Calculated properties

DFT-LDA run on monoclinic (P21/c) Hf0.5Zr0.5O2 with Ce on 6.25% of the cation sites, clamped to the polar phase's (001) plane at +3% biaxial strain, in its own lowest orientation, one quasi-random Hf15Zr15Ce2O64 cell (remark: not checked against measurements) finished: mean static relative permittivity at constant strain = 19.6, strain-clamped static permittivity along the film normal, with both the long axis and the twofold axis in the plane of the film = 21.8, average high-frequency dielectric constant ε_∞ = 5.26, smallest principal component of the clamped static dielectric tensor = 16.8, intermediate principal clamped static permittivity ε^S = 20.2, largest principal static dielectric constant at fixed strain = 21.8
RPBE ΔSCF on r²SCAN+rVV10 geometries run on bare Ir(111), O atom (in MoO2; bonded to Mo, and to Ir of the surface) of the adsorbed product of the step MoO2Cl* → MoO2* + Cl* (earlier: MoO2Cl2 dissociates at its bond to Cl), coverage 0.98 per nm² (remark: not checked against measurements; the product may have lower forms) finished: ΔBE(O 1s) vs. O bonded to Mo in MoO₂Cl₂(g) (adsorbate-free surface work function Φ added) = -3.32 eV
ωB97X-D3(BJ) run on gaseous Te(SiH3)Cl, name: chloro(silyl)tellurium finished: zero-point energy = 0.724 eV, lowest harmonic frequency = 94 1/cm, highest harmonic frequency ω_max = 2281 1/cm
r2SCAN meta-GGA run on RuAl (ruthenium aluminide) (space group Pm3̄m, cubic), isolated [110] nanowire with a diameter of 0.57 nm, made, modeled as a periodic Al₄Ru₄ cell of 8 atoms finished: fraction of bulk bonds broken in the ideal cut (bond cutoff 3.1 Å) = 46 %, share of atoms with fewer nearest neighbours than in the bulk (ideal cut) = 100 %
ωB97M-V/SMD//B3LYP-D4 with no outer waters run on aqueous [Fe(CN)₆]³⁻ ion, octahedral, doublet, ligand bound by 6 C; ligand, in any protonation state: cyanide (remark: a species' energy may be somewhat high, as it was relaxed in another filling of its open shell) finished: E(HOMO) = -9.612 eV, E(LUMO) (may correspond to a diffuse state) = -0.726 eV, implicit-solvent free energy of solvation = -1399.9 kJ mol⁻¹, magnitude of the dipole moment with the center of mass as origin = 0.00 D
r²SCAN ΔSCF on r²SCAN+rVV10 geometries run on Si(100)-(2×1), with one OH and one H on each dimer, and every OH on the same side of the row, surface O atom (bonded to H, and to Al of the adsorbate; 0.4 Å below the adsorbate-free surface's top heavy atom) beside reacted AlMe3 (split into C2H7AlO (with OH from the slab, on O) and CH3 (on Si)), coverage 0.85 per nm² (remark: its lab check passed, but had no case like this; other products may be lower) finished: O 1s XPS binding energy referred to the vacuum level of the surface before adsorption and calibrated to a single measured peak = 535.40 eV
GGA-PBEsol run on Pca2₁ HfO₂ with 6.25% Si on the cation sites, biaxially strained (-2%) (001) film, one Hf₃₀Si₂O₆₄ special quasi-random supercell, monodomain state, direction 1 the long axis and direction 3 the polar axis, with P measured from fluorite (remark: not checked against measurements) finished: 33 component of the piezoelectric stress tensor e = -0.90 C/m², 31 component of the piezoelectric stress tensor e = -2.63 C/m², 32 component of the piezoelectric stress tensor e = -2.51 C/m², 15 component of the piezoelectric stress tensor e = -0.41 C/m², 24 component of the piezoelectric stress tensor e = 0.93 C/m²
r2SCAN meta-GGA run on F solute at the bcc Mo Σ7 (321)[1̄11] STGB, 1.08 at/nm² of solute (remark: this method missed its lab check) finished: lowest segregation energy E_seg,min with respect to the most stable solute site in bulk Mo (negative if bound) = -2.70 eV